| Compound | System | Functional | Residual As vacancy count | Residual Ga vacancy count | Residual In vacancy count | Number of surviving interstitials, off-site atoms and antisites | Number of atoms that replaced another atom of the same element | Final PKA distance d_final from its starting site [Å] |
|---|---|---|---|---|---|---|---|---|
| As2 Ga1 In1 | knocked-on indium atom, CuAu-type ordered zincblende, As_4 first-neighbour shell, 144 atoms, T = 0 K, direction [-0.52 -0.3 1] at 24° to the closest bond, passing 1.1 Å from the As atom 2.4 Å ahead, one MD run with a 17.2 eV recoil | r2SCAN molecular dynamics | 1 | 0.00 | 0.00 | 3 | 0.00 | 0.6 |